Simulation summary

Within HSE06 on r2SCAN geometries, CdTe (F-43m) at a substitutional Cu doping level of 9.0×10²⁰ cm⁻³ (Cd-site dopant fraction x = 6.25%) (periodic doping, neutral charge state, lattice vectors held at pristine r2SCAN+rVV10 values, SOC off) (remark: this method missed its lab check) is found to have a theoretical energy gap change of the dopant-free host with an equal number of holes in a homogeneous neutralizing background of 0.003 eV, a shift of the absorption edge to higher energy in the dopant-free host with the same number of holes in jellium of 0.398 eV, a hole optical effective mass (undoped host, same hole concentration, jellium background) of 0.616 m₀ and an unscreened plasma energy E$_{p}$ of the host crystal with the same hole density compensated by jellium instead of dopant ions of 1.42 eV. Within LAK on r2SCAN geometries, InGaZnO4 (R3m) with Zr on 4% of the Zn sites (4.9×10²⁰ cm⁻³) (crystal with Ga and Zn in separate layers, periodic array of neutral dopants, at the undoped r2SCAN lattice, no spin-orbit coupling) (remark: the same calculation in HSE06 missed its lab check) is found to have a theoretical ΔE$_{g}$ (undoped host, same electron density, jellium background) of 0.012 eV, an upward shift of the absorption onset energy (pristine host, same electron density, uniform neutralising background) of 1.133 eV, an electron optical effective mass (undoped host, same electron concentration, jellium background) of 0.415 m₀ and an unscreened plasma frequency of the undoped host with the same number of electrons in a jellium background of 1.81 eV. ZnTe (F-43m) with Li on 1.56% of the Zn sites (2.8×10²⁰ cm⁻³) (periodic array of neutral dopants, at the undoped r2SCAN+rVV10 lattice, no spin-orbit coupling) was studied in LAK on r2SCAN geometries (remark: the same calculation in HSE06 missed its lab check), where its theoretical energy gap change of the dopant-free host with an equal number of holes in a homogeneous neutralizing background equals 0.001 eV, its shift of the absorption edge to higher energy in the dopant-free host with the same number of holes in jellium equals 0.193 eV, its hole optical effective mass (undoped host, same hole concentration, jellium background) equals 0.518 m₀ and its unscreened plasma energy E$_{p}$ of the host crystal with the same hole density compensated by jellium instead of dopant ions equals 0.860 eV. AlP (F-43m) at a substitutional S doping level of 7.6×10²⁰ cm⁻³ (P-site dopant fraction x = 3.12%) (periodically repeated neutral dopants, lattice constants fixed at the undoped r2SCAN values, no SOC) was studied in HSE06 on r2SCAN geometries (remark: this method missed its lab check), where its theoretical ΔE$_{g}$ (undoped host, same electron density, jellium background) equals -0.039 eV, its electron optical effective mass (undoped host, same electron concentration, jellium background) equals 0.403 m₀ and its unscreened plasma frequency of the undoped host with the same number of electrons in a jellium background equals 1.61 eV. BAs (F-43m) with C on 3.12% of the B sites (1.1×10²¹ cm⁻³) (periodic array of neutral dopants, at the undoped r2SCAN lattice, no spin-orbit coupling) was studied in LAK on r2SCAN geometries (remark: the same calculation in HSE06 missed its lab check), where its theoretical ΔE$_{g}$ (undoped host, same electron density, jellium background) equals -0.009 eV, its electron optical effective mass (undoped host, same electron concentration, jellium background) equals 0.377 m₀ and its unscreened plasma frequency of the undoped host with the same number of electrons in a jellium background equals 2.04 eV. Within TASK on r2SCAN geometries, GaP (F-43m) with Cd on 6.25% of the Ga sites (1.5×10²¹ cm⁻³) (periodic array of neutral dopants, at the undoped r2SCAN lattice, no spin-orbit coupling) (remark: the same calculation in HSE06 missed its lab check) is found to have a theoretical energy gap change of the dopant-free host with an equal number of holes in a homogeneous neutralizing background of 0.047 eV, a hole optical effective mass (undoped host, same hole concentration, jellium background) of 0.465 m₀ and an unscreened plasma energy E$_{p}$ of the host crystal with the same hole density compensated by jellium instead of dopant ions of 2.14 eV. Within r2SCAN meta-GGA, InSb (F-43m) at a substitutional Ge doping level of 9.0×10²⁰ cm⁻³ (In-site dopant fraction x = 6.25%) (periodic doping, neutral charge state, lattice vectors held at pristine r2SCAN+rVV10 values, SOC off) (remark: the same calculation in HSE06 missed its lab check) is found to have a theoretical ΔE$_{g}$ (undoped host, same electron density, jellium background) of -0.004 eV. α-Ga$_{2}$O$_{3}$:Si (R-3c) with Si_Ga on 6.25% of Ga sites, 2.6×10²¹ cm⁻³ (periodically repeated neutral dopants, lattice constants fixed at the undoped r2SCAN values, no SOC) was studied in TASK on r2SCAN geometries (remark: the same calculation in HSE06 missed its lab check), where its theoretical ΔE$_{g}$ (undoped host, same electron density, jellium background) equals -0.072 eV, its electron optical effective mass (undoped host, same electron concentration, jellium background) equals 0.537 m₀ and its unscreened plasma frequency of the undoped host with the same number of electrons in a jellium background equals 2.58 eV.